DFT results

amorphous InGaZnO4 cooled from the melt at 3 K/ps, O atom (bonded to 1 In and 1 Ga at 1.77 to 2.01 Å), quenched sample no. 7, free of defects by DFT (r2SCAN) (remark: such values missed their lab check; a learned potential made the glass) => ¹⁷O quadrupolar coupling constant C_Q 4.90 MHz, ηQ 0.72